DFT results

La2Zr2O7 in Fd-3m, (331) surface
functional: r2SCAN meta-GGA
surface energy per unit area: 1.2 J/m²

orthorhombic BaAu₂P₄(001) on a cubic TmN(100) substrate
functional: r2SCAN+rVV10
minimum distance across the interface d_min: 1.75 Å

tetragonal MoSi₂(001) on a trigonal GeO₂(101̄1) substrate
functional: r2SCAN+rVV10
minimum distance across the interface d_min: 1.65 Å

film of CuZn(110) on quartz-structured SiO₂(0001)
functional: r2SCAN+rVV10
equilibrium interfacial distance d0: 3.17 Å

cubic BaS(100) with an orthorhombic Ba₃P₄(010) overlayer
functional: r2SCAN+rVV10 with HSE06 band edges
valence band offset ΔEv (positive if lower in BaS): 1.75 eV
conduction band offset ΔEc (positive if lower in BaS): -0.247 eV

Zr₂CuAl₅ in Pbam
functional: r2SCAN meta-GGA
energy released on reaction with solid magnesium: 0.09 eV per Mg atom
first-step mass gain due to Mg uptake: 9.6 %

hexagonal MoSe₂(0001) on a TiO₂(110) [P4₂/mnm] substrate
functional: r2SCAN+rVV10
work of separation per unit area: 0.314 J/m²
minimum distance across the interface d_min: 3.13 Å
potential step due to the interface dipole: -0.140 eV

cubic Nb₃Pt(100) on an orthorhombic Sb₂S₃(100) substrate
functional: r2SCAN+rVV10
minimum distance across the interface d_min: 2.35 Å
potential step due to the interface dipole: -0.814 eV